Computed values

| compound | system | method | remark | Ru 3d5/2 core-level binding energy relative to EF (calibrated against one experimental peak) [eV] | ΔEB(Ru 3d5/2) relative to the substrate line [eV] |
|---|---|---|---|---|---|
| pristine Ru(0001) | surface Ru atom (bonded to 9 Ru, and to 2 C of the adsorbate; 0.1 Å above the adsorbate-free surface's top heavy atom) beside intact adsorbed Mo(C6H6)2, coverage = 0.99/nm2 | RPBE ΔSCF on r2SCAN+rVV10 geometries | its lab check passed, but had no case like this; partly dissociated, with a bond stretched by over 18%; at best metastable, as a reacted form is lower | 279.73 | -0.27 |